Task: estimate the GGA-PBE result for MgCdSSe [P3m1] (+0.75% biaxial strain in the (0001) plane).
Answer: lowest zone-center optical phonon frequency (negative if imaginary) 49.91 1/cm, mean high-frequency relative permittivity 5.315 and long-wavelength index of refraction (isotropic average) 2.305

Q: What does PET-OMAD-S (machine-learned potential) give for TiNbN2 [R3m]?
A: The lowest zone-center optical phonon frequency (negative if imaginary) is 118.3 1/cm.

Q: What does MACE-MPA-0 (machine-learned potential) give for CaBa3N2O [P4/mmm]?
A: The lowest zone-center optical phonon frequency (negative if imaginary) is -34.37 1/cm.

Task: estimate the SevenNet-l3i5 (machine-learned potential) result for MnCrSb2 [Pnnm].
Answer: lowest zone-center optical phonon frequency (negative if imaginary) 40.39 1/cm

Q: What does SevenNet-0 (machine-learned potential) give for ZrHf3O8 [P-4m2]?
A: The lowest zone-center optical phonon frequency (negative if imaginary) is -50.17 1/cm.

Task: estimate the Stillinger-Weber (force field) result for Zn3SSe2 [I-4m2] (-3% uniaxial strain along [001], other dimensions held).
Answer: lowest zone-center optical phonon frequency (negative if imaginary) 96.44 1/cm

Task: estimate the SevenNet-l3i5 (machine-learned potential) result for NbTi2N3 [Immm].
Answer: lowest zone-center optical phonon frequency (negative if imaginary) 115.6 1/cm

Task: estimate the GGA-PBEsol result for GaIn3As4 [R3m] (on the lattice of In3GaP4).
Answer: lowest zone-center optical phonon frequency (negative if imaginary) 22.77 1/cm

Task: estimate the PET-OMat-S (machine-learned potential) result for PdPt2Ni9 [P4/mmm].
Answer: lowest zone-center optical phonon frequency (negative if imaginary) 79.76 1/cm

Task: estimate the vdW-DF-cx result for Cs5Cl3Br2 [Cmmm].
Answer: lowest zone-center optical phonon frequency (negative if imaginary) 30.17 1/cm

Q: What does PET-OMat-S (machine-learned potential) give for NbWSi2 [Immm]?
A: The lowest zone-center optical phonon frequency (negative if imaginary) is -139.9 1/cm.

Task: estimate the PET-OMAD-S (machine-learned potential) result for Ga3AlP3Sb [Pmm2].
Answer: lowest zone-center optical phonon frequency (negative if imaginary) 59.75 1/cm

Task: estimate the AM05 result for SiGe [Pmma] (-3% biaxial strain in the (010) plane).
Answer: lowest zone-center optical phonon frequency (negative if imaginary) 87.82 1/cm

Q: What does GGA-PBEsol give for NiMo [P-6m2]?
A: The lowest zone-center optical phonon frequency (negative if imaginary) is 159.3 1/cm.

Task: estimate the PET-MAD-S 1.6 (machine-learned potential) result for NiSi2 [Fm-3m] (at 16 GPa).
Answer: lowest zone-center optical phonon frequency (negative if imaginary) 377.1 1/cm

Q: What does GGA-PBE give for SnHfSrPbO6 [Pmmm]?
A: The lowest zone-center optical phonon frequency (negative if imaginary) is -146.8 1/cm.